Within ωB97X-D3(BJ), gaseous AlH2(NH3) (name: amminedihydridoaluminium) is found to have an energy of zero-point vibrations of 1.396 eV, a lowest harmonic frequency of 134 cm^-1 and a highest harmonic frequency ω$_{max}$ of 3615 cm^-1.
A boron-vacancy complex in Si (charge 0, spin 1/2, about Cs symmetry, nucleus: Si with 4 Si at 2.36 Å, 5.89 Å from the atom with the most spin) was studied in HSE06, where its atomic spin population (Voronoi partitioning) equals 0.013 electrons, its s contribution to the site's PAW-sphere spin magnetisation equals 0.001 electrons and its p-orbital spin population in the atom's PAW sphere equals 0.004 electrons.
the reaction SiHF2* → SiHF* + F* on Ru/Si-terminated CsCl-type RuSi(110) was studied in harmonic transition-state theory on rev-vdW-DF2 (remark: this method missed its lab check on barriers), where its log10 k$_{fwd}$ (s⁻¹) at 200 °C equals -0.5, its log10 k$_{fwd}$ (s⁻¹) at 300 °C equals 1.8, its log10 k$_{fwd}$ (s⁻¹) at 400 °C equals 3.5 and its log10(k$_{rev}$/s⁻¹) at 300 °C, per site at unit coverages equals 9.9.
Within r2SCAN+rVV10, the Al cluster of 6 atoms on the hydroxylated α-Al$_2$O$_3$(0001) surface, with 15.3 bridging OH per nm² (most stable isomer lying flat on the surface) (remark: the flat form isn't level) is found to have a closest Al···Al contact within the cluster of 2.51 Å, a closest contact with a surface O atom of 1.98 Å, a Hirshfeld-partitioned net spin moment on the supported cluster of 0.0 Bohr magnetons and an energy to detach the cluster from the support with its shape held frozen (positive if bound) of 2.67 eV.
Within optB88-vdW//rev-vdW-DF2, the surface reaction CHC(ads) + O(ads) → C2(ads) + OH(ads) on Ru(10-11) (remark: the same calculation in rev-vdW-DF2 missed its lab check) is found to have an E$_a$ relative to separately adsorbed reactants of 1.55 eV.
a freestanding (11-20)-oriented film of wurtzite GaN (P63mc, 10 cation layers thick) (HCl uptake: 1 per 29 Å² per face) was studied in r2SCAN+rVV10 (remark: not checked against measurements), where its average bond distance of surface chlorine coordinated by 1 cation equals 2.19 Å, its mean Bader charge on surface chlorine atoms coordinated to 1 cation equals -0.63 e, its average bond length of 3-fold coordinated surface N equals 1.85 Å, its average Bader charge of 3-fold coordinated surface N equals -1.53 e, its ⟨d$_M$–NH⟩ for surface μ_3-NH equals 1.94 Å and its average Bader charge on surface NH groups coordinated to 3 metal atoms equals -1.04 e.
An O atom (neighbours Ga at 1.83 Å (which has 4 O), Ga at 1.92 Å (4 O), In at 2.06 Å (5 O); 1.38 Å from the defect) at an O vacancy (charge +2; the missing O was bonded to 1 In, 2 Ga and 1 Zn; nearest metals Ga at 2.1 Å, Ga at 2.2 Å, In at 2.5 Å, Zn at 2.8 Å and Ga at 3.7 Å) in amorphous InGaZnO4 of low density (5.53 g/cm³) was studied in r2SCAN with half a core hole (remark: such values missed their lab check; a learned potential made the glass), where its O K-edge absorption onset shift relative to the same atom without the defect equals 0.67 eV and its centre-of-gravity shift of the O K-edge absorption spectrum with respect to the same atom in the defect-free cell equals 0.59 eV.
F at the Rh(111)/TaN(0001) coincidence interface with Ta-terminated WC-type TaN (one impurity atom per 1.00 nm², near-coincidence match of 16:13 surface cells, in-plane rotation 13.9°, misfit accommodated by straining TaN 1.5% and 1.5%) was studied in r²SCAN (remark: this method missed its lab check; an idealized interface, with no sites tried inside the TaN; the host has moments that may be an artifact; the conductor would break within itself first), where its Rice-Wang change in work of separation per solute atom, solute on the TaN fracture surface (negative if embrittling) equals -3.20 eV and its change in work of separation per unit area, solute on the TaN fracture surface equals -0.51 J/m^2.
Within ωB97M-V//ωB97X-D3(BJ), gaseous MnH(CO)3 (name: tricarbonylhydridomanganese) (remark: a ground state's spin is unsure) is found to have a lowest-energy spin multiplicity of 3.
Within PBEsol ΔSCF on HSE06 geometries, an O atom (bonded to 2 Si at 1.61 to 1.63 Å with an angle of 166°; 1.6 Å from the defect's centre; 0.4 Å into the amorphous SiO2 from the interface) at a Si dangling bond (backed by two Si and one O) (charge 0; spin moment 1 μB; 0.8 Å into the Si from the interface) in a stack of 1.5% biaxially compressed SiO$_2$/Si(001) (remark: atoms' shifts narrowly missed their lab check; one small model of the interface) is found to have an O 1s initial-state shift with respect to the average binding energy in the interior of the amorphous SiO$_2$ without the defect of 0.20 eV and an O 1s final-state shift, referenced to the mean peak position in the interior of the pristine amorphous SiO$_2$ of -1.22 eV.
The reaction aniline → aniline* (which only swaps a proton with the surface) on amorphous TiO2 with 4.1 OH per nm² (1.46 nm² cell) was studied in rev-vdW-DF2//r2SCAN+rVV10 (remark: r2SCAN+rVV10 missed its lab check on barriers; one patch of a glass that a learned potential made; the saddle may be that of another motion; the step only swaps a proton, and leaves the molecule whole), where its activation barrier from the adsorbed state equals 1.12 eV and its transition-state energy relative to the separated reactants equals 0.00 eV.
the Sc–Rh pair (neutral atoms, isolated) (lowest electronic state found, relative to the separated-atom limit) was studied in scalar-relativistic r2SCAN (remark: not checked against measurements), where its V(r = 0.6 Å) equals 928.7 eV, its V(r = 0.7 Å) equals 529.2 eV, its V(r = 0.8 Å) equals 299.8 eV, its V(r = 0.9 Å) equals 173.9 eV, its V(r = 1 Å) equals 102.8 eV and its V(r = 1.1 Å) equals 60.57 eV.
A C atom (bonded to 3 H and Hf; one of 2 alike) of gaseous bis(cyclopentadienyl)dimethylhafnium (HfCp2Me2) (isolated molecule) was studied in r2SCAN on r2SCAN+rVV10 geometries, where its Bader atomic charge q(C) in the electronic ground state equals -0.43 e and its C Bader charge (core-hole state, incl. hole charge) equals -1.20 e.
Within transition-state theory on r2SCAN+rVV10, the reaction [C7H17NO2Si]H* + HfCl4 → [C7H17NO2Si]HfCl3* + HCl at a full inhibitor layer of (3-aminopropyl)triethoxysilane (bound by APTES + H* → SiC7H18NO2* + C2H6O; 1.4 per nm²), less one molecule per cell, on amorphous SiO2 with 4.1 OH per nm² (1.45 nm² cell, gas at 10 Pa) (remark: not checked against measurements; no saddle was found; one patch of a glass that a learned potential made; the products lie above the transition state; the slab has a lower form; with estimated vibrations) is found to have a log10 of net reaction events per site per second at 150 °C, disregarding competing reactions of -15.5, a log10 of net reaction events per site per second at 250 °C, disregarding competing reactions of -10.1 and a log10 of net reaction events per site per second at 350 °C, disregarding competing reactions of -6.4.
Within harmonic transition-state theory on optB88-vdW//rev-vdW-DF2, the reaction Ru(EtCp)* → Ru* + (EtCp)* on Al-terminated RuAl(100) (remark: the same calculation in rev-vdW-DF2 missed its lab check on barriers; no saddle, and the path may rise further) is found to have a log10 k$_{fwd}$ (s⁻¹) at 200 °C of -2.9, a log10 k$_{fwd}$ (s⁻¹) at 300 °C of -0.1, a log10 k$_{fwd}$ (s⁻¹) at 400 °C of 1.9 and a log10(k$_{rev}$/s⁻¹) at 300 °C, per site at unit coverages of 11.3.
Within r2SCAN-D4//ωB97X-D3(BJ), gaseous HSCH2CH2SH (name: 1,2-ethanedithiol) is found to have an adiabatic ionisation energy of 8.26 eV.
Within HSE06 on r2SCAN geometries, an O atom (bonded to 2 In and 1 Ga; to 2 In and 2 Ga without the defect; 3.12 Å from the defect) at interstitial H (charge -1; as H on metal; nearest metals Ga at 1.7 Å, In at 2.0 Å, In at 2.7 Å, Ga at 3.0 Å and In at 3.6 Å) in non-crystalline In-Ga oxide of metal composition In:Ga = 1:1 (remark: such values missed their lab check; a learned potential made the glass; usually not the lowest form at this charge) is found to have a C_Q(¹⁷O) of 5.35 MHz.
Within r2SCAN with semicore states, an O atom (bonded to 2 In and 1 Ga at 1.95 to 2.13 Å) in amorphous In-Ga-Zn oxide (In:Ga:Zn = 2:2:1) (defect-free, quenched sample 8) (remark: such values missed their lab check; a learned potential made the glass) is found to have a C_Q(¹⁷O) of 3.08 MHz.
the peroxide state of self-trapped holes (charge +2) in amorphous Ga-Zn oxide with cation ratio Ga:Zn = 1:1 (in a few-Å radius around an O site at the VB edge, original nearest neighbors Zn 1.84 Å, Zn 1.85 Å, Zn 1.94 Å) was studied in HSE06 (relaxed in HSE06) (remark: a learned potential made the glass; not checked against measurements, and a related check on crystals missed; one site in one model), where its effective two-electron correlation energy (U_eff) equals -0.31 eV.
a Si dangling bond (backed by three N) with P in place of the Si near the interface of Si3N4 on the polar faces of GaN (Si$_3$N$_4$/GaN interface #2 (N-polar, (000-1)), 1.0 Å on the amorphous Si$_3$N$_4$ side) was studied in r²SCAN (remark: one site in one model; shallow levels aren't counted; a nearby site is lower; a lower state of another sort isn't counted), where its charge state with minimum formation energy at the GaN VBM equals 2 e and its lowest-energy charge state with the Fermi level at the GaN CBM equals 0.00 e.
The etch step CHF3(g) → CHF2 (on 1 Ge) + F (on 1 Ge) (CHF3 breaking its C-F bond) on bare Ge(100), with buckled dimers (p(2×2)) (1.28 nm² cell) was studied in transition-state theory on rev-vdW-DF2//r2SCAN+rVV10 (remark: not checked against measurements), where its log10 of the rate in s⁻¹ at which a free site reacts over the barrier with the gas at 1 Torr, 25 °C equals -12.7, its log10 of the rate in s⁻¹ at which a free site reacts over the barrier with the gas at 1 Torr, 250 °C equals -6.4, its log10 of the rate in s⁻¹ at which a free site reacts over the barrier with the gas at 1 Torr, 600 °C equals -2.9, its log10 of the unimolecular rate constant in s⁻¹ at 25 °C, adsorbed state to transition state equals -4.9 and its log10 of the unimolecular rate constant in s⁻¹ at 250 °C, adsorbed state to transition state equals 2.2.
Within ωB97M-V//ωB97X-D3(BJ), the gas-phase dissociative ionization e⁻ + Ir(MeCp)2 → Ir(MeCp)⁺ + MeCp + 2 e⁻ (remark: not checked against measurements) is found to have a thermodynamic threshold energy at 0 K of 10.82 eV.
Within ωB97X-D3(BJ), gaseous ZrH3(SH)⁺ (doublet, rearranged, cation of: trihydrido(sulfanyl)zirconium) is found to have a Hirshfeld partial charge on zirconium of 0.93 e and a Hirshfeld spin density on Zr of 0.89.
CH$_3$CH$_2$CH$_2$CH$_2$/IrAl(110) with mixed Al/Ir termination was studied in RPBE//rev-vdW-DF2 (remark: the same calculation in rev-vdW-DF2 missed its lab check), where its ΔE$_f$ [CH$_4$(g)/H$_2$(g) reference] equals 3.36 eV.
A Ga atom (bonded to 4 O; 3.27 Å from the defect) at interstitial H (charge -1; as a hydroxyl; nearest metals Ga at 2.3 Å, In at 2.4 Å, In at 2.6 Å, Zn at 2.7 Å and In at 2.9 Å) in amorphous 2:1:2 indium-gallium-zinc oxide was studied in r²SCAN (remark: such values missed their lab check; a learned potential made the glass; metals trap two of the electrons, and in HSE06 such forms are almost never as stable as charge +1; the sign means little, as η is near 1), where its ⁷¹Ga C_Q equals -24.7 MHz and its asymmetry parameter of the nuclear quadrupole interaction equals 0.91.
Y–O bond cleavage in Y(OH)$_2$(H$_2$O)-OY(OH)$_2$(H$_2$O) (a cluster model of Y$_2$O$_3$) by HF together with H$_3$O⁺ in aqueous solution (alternative to the lowest reaction path found, bond from metal to entering group formed first, 3 extra explicit waters, c(etchant) = 1 mol/L, etchant fragments already together) was studied in r2SCAN-D4/SMD//B3LYP-D4 (remark: this method missed its lab check; the metal has fewer neighbors than in many solids, so may react far more easily than its film; the metal may hold too few waters; ωB97M-V's barriers on metals are below measured ones; forms with a further bridge, which can be much lower, were left out), where its Gibbs energy of activation at 25 °C taken as the largest increase from the reactants or any preceding minimum equals 33.1 kJ mol⁻¹.
Within GGA-PBEsol, adsorbed atomic F on the (100) surface of Cu (space group Fm-3m) (unreconstructed, with the step along [011], on the vicinal (9 -1 1) surface with terraces 11.4 Å wide, one F per 7.6 Å of step, with F at the step, bonded to 2 Cu of the step's edge) (remark: not checked against measurements) is found to have an energy relative to the most stable terrace site of -0.31 eV.
Within PBEsol + harmonic transition-state theory on rescaled r2SCAN geometries and vibrations, B$_\text{i}$ diffusion in W (space group Im-3m) (remark: the same calculation in r2SCAN missed its lab check on diffusivities) is found to have a log10 of the diffusion coefficient in m²/s at 100 °C of -28.5, a log10 of the diffusion coefficient in m²/s at 400 °C of -18.7, a log10 of the diffusion coefficient in m²/s at 800 °C of -14.2, a diffusion activation energy Q (from the slope of the Arrhenius plot at 400 °C) of 1.63 eV and a log10 of the diffusion pre-exponential factor D$_0$ (m²/s) at 400 °C of -6.5.
the reaction Ti(N(CH3)2)2(NH3)Cl2* → Ti(N(CH3)2)2(HCl)(NH2)Cl* on N/Ti-terminated TiN(100) was studied in harmonic transition-state theory on optB88-vdW//rev-vdW-DF2 (remark: the same calculation in rev-vdW-DF2 missed its lab check on barriers; probably too high; no saddle, and the path may rise further), where its log10 k$_{fwd}$ (s⁻¹) at 200 °C equals -16.1, its log10 k$_{fwd}$ (s⁻¹) at 300 °C equals -10.7, its log10 k$_{fwd}$ (s⁻¹) at 400 °C equals -6.9 and its log10 of the reverse rate coefficient in s⁻¹ at 300 °C equals 0.7.
Within ωB97M-V//ωB97X-D3(BJ), gaseous WO2H(OiPr) (name: hydrido(isopropoxo)dioxotungsten) is found to have a W 5d AO contribution to the excess-electron MO (optimized anion) of 68 %, an O 2p AO contribution to the excess-electron MO (optimized anion) of 17 %, a W 6s AO contribution to the excess-electron MO (optimized anion) of 5 % and a root-mean-square orbital radius r$_{rms}$ of the excess electron (relaxed anion) of 1.5 Å.
The reaction Ru(PhEt)(Et-chd·H)* + H2 → Ru(Et-chd·H)(H2)* + PhEt on Cu2O(100) with 5.6 bridging OH per nm² (a model of copper's native oxide), carrying the product of O-H* + Ru(PhEt)(Et-chd) → O-Ru(PhEt)(Et-chd·H)* (lateral cell area 1.43 nm², under 10 Pa of gas) was studied in transition-state theory on HSE06-D3(BJ)//r2SCAN+rVV10 (remark: not checked against measurements; a lower path may exist; from a constrained structure, not a true saddle; with estimated vibrations), where its Arrhenius parameter E$_a$ for the rate constant from the adsorbed state at 250 °C equals 0.97 eV, its base-10 logarithm of the unimolecular rate constant from the adsorbed state in s⁻¹ at 250 °C equals 2.0 and its decadic logarithm of the reaction probability per incident molecule at 250 °C equals -10.0.
the reaction 8/3 CoAl(s) + Co(CO)4(g) → 4/3 Al2O3(s) + 11/3 Co(s) + 4 C(s) was studied in optB88-vdW//rev-vdW-DF2 (remark: this method missed its lab check, putting depositions too far uphill), where its E$_{elec}$(products) − E$_{elec}$(reactants) equals -13.79 eV, its reaction free energy at 200 °C with each gas at 1 bar equals -11.92 eV, its reaction free energy at 300 °C with each gas at 1 bar equals -11.55 eV and its reaction free energy at 400 °C with each gas at 1 bar equals -11.17 eV.